DFT results

tetragonal Sn3Sr2BaO9 in P4/mmm, No. 123, (001) in-plane biaxial strain of +1.6%; PBEsol; electron effective mass m* 0.17 m_0
sinoite (disilicon dinitride oxide), (010) in-plane biaxial strain of -1.2%; PBE; electron effective mass m* 0.46 m_0
trigonal ScInO3 in P3m1, No. 156, (11-20) in-plane biaxial strain of +1.2%; GLLB-SC; electron effective mass m* 0.40 m_0
monoclinic HfSiN2O in P21, No. 4, same cell size and shape as GeSiN2O; PBE (remark: doubtful); electron effective mass m* 2.28 m_0
SnSi4C5 in R3m; GFN1-xTB (tight binding); electron effective mass m* 0.66 m_0
Na2SnPbI6 in P4/m; optB88-vdW; electron effective mass m* 0.17 m_0
27R-silicon carbide in R3m, No. 160; PBEsol; electron effective mass m* 0.38 m_0; vs experiment: SiC (phase not stated): electron mass = 0.6 m_e (mean value)
hexagonal Al2ScP2As in P-6m2, No. 187; PBE+D3(BJ) (remark: doubtful: the gap is so narrow that the bands may be inverted); electron effective mass m* 0.17 m_0
tetragonal B2S2Te in I41md, No. 109; WC; electron effective mass m* 0.93 m_0
MgZn2Se3 in Imm2, +4.5% uniaxial strain along [001], other dimensions held; WC; electron effective mass m* 0.12 m_0
trigonal AlGa2As2Sb in P3m1, No. 156; mBJ; electron effective mass m* 0.11 m_0
orthorhombic ordered Hf0.25Zr0.25Ti0.5O2 in Cmm2, No. 35, -0.5% uniaxial deformation along [100]; MS2 (remark: doubtful: the result may have an error that comes from the set-up or the analysis); electron effective mass m* 1.31 m_0
monoclinic titanium orthosilicate (TiSiO4) in P2, No. 3, +4.5% [100]/[001] shear strain; WC (remark: doubtful); electron effective mass m* 4.63 m_0
zinc blende gallium phosphide, (001) in-plane biaxial strain of -1.2%; PBE; electron effective mass m* 0.31 m_0; vs experiment: unstrained GaP (F-43m): electron mass = 0.254 m_e
Sc3InN4 in R-3m, +1.6% uniaxial strain along [0001]; PBEsol; electron effective mass m* 0.41 m_0
monoclinic In6TeSSe4 in Cm, No. 8; PBE+D3(BJ); electron effective mass m* 0.19 m_0